Simulation summary

Ba2TiGe2O8 (P4bm) / r2SCAN / percent change of axes for 1 percent of volume (a): 0.19 / percent change of axes for 1 percent of volume (c): 0.63
CaLuO(BO3) (Pnma), at 300 K / r2SCAN / cubic forces at classical thermal displacements percent of harmonic: 14 / four phonon percent of heat carrying phonons scattering: 12 / tunnelling percent of conductivity: 13
ordered ZnTe0.5Se0.5 (P-4m2) / r2SCAN / band gap's slope at 300 K (by thermal expansion): -0.08 meV/K / band gap's zero point shift (by thermal expansion): -11 meV / band gap's shift at 300 K (by thermal expansion): -26 meV
SrAl2Sb2 (R-3m), electrons as charge carriers / r2SCAN + SOC (remark: The undoped crystal's own electrons and holes change the coefficient by 10 μV/K or more up to 10¹⁹ per cm³ at 300 K, up to 10¹⁹ at 600 K and up to 10²⁰ at 900 K, and the second set's often at heavier doping and lower temperature too. Those values hang on the gap, and on giving electrons and holes the same relaxation time. r2SCAN usually makes a gap too narrow. HSE06 gives these bands a gap of 0.29 eV) / Seebeck coefficient at 300 K (doping 1e+18 per cm³): -150 μV/K / Seebeck coefficient at 300 K (doping 1e+19 per cm³): -294 μV/K / Seebeck coefficient at 300 K (doping 1e+20 per cm³): -130 μV/K / Seebeck coefficient at 300 K (doping 1e+21 per cm³): -30 μV/K
NbSe2Br2 (C2/m) / r2SCAN+rVV10 / nearest neighbours (Se–Se): 2.28 Å / nearest neighbours (Nb–Se): 2.61 Å / nearest neighbours (Nb–Br): 2.76 Å
SbB3O6 (C2), electrons / r2SCAN + SOC / highest power factor over relaxation time (300 K): 4.0 ×10¹⁰ W/(m K² s) / highest power factor over relaxation time (600 K): 10 ×10¹⁰ W/(m K² s) / highest power factor over relaxation time (900 K): 18 ×10¹⁰ W/(m K² s)
half-Heusler NiZnSb / r2SCAN / highest phonon energy: 28 meV
Ba3(PO4)2 (R-3m), at 300 K / r2SCAN / frequency below which heat is carried in 100 nm grains (50%): 61 cm-1 / frequency below which heat is carried in 100 nm grains (90%): 189 cm-1
Y2TeO6 (P212121) / r2SCAN / strongest infrared line: 462 cm-1 / strongest infrared line's intensity: 643 km/mol / total infrared intensity: 6882 km/mol / highest polar longitudinal frequency: 767 cm-1
γ-CoV2O6 / r2SCAN+U / mean phonon frequency (Co): 206 cm-1 / mean phonon frequency (V): 374 cm-1 / mean phonon frequency (O): 449 cm-1
Sc6MoO12 (R-3) / r2SCAN / vibrational free energy (50 K): 69 meV/atom / vibrational free energy (100 K): 68 meV/atom / vibrational free energy (200 K): 61 meV/atom / vibrational free energy (298 K): 47 meV/atom / vibrational free energy (600 K): -31 meV/atom / vibrational free energy (1000 K): -191 meV/atom
ZnGaAlTe3Se (P1), holes / r2SCAN + SOC / Seebeck coefficient at 300 K (doping 1e+18 per cm³): 418 μV/K / Seebeck coefficient at 300 K (doping 1e+19 per cm³): 232 μV/K / Seebeck coefficient at 300 K (doping 1e+20 per cm³): 110 μV/K / Seebeck coefficient at 300 K (doping 1e+21 per cm³): 48 μV/K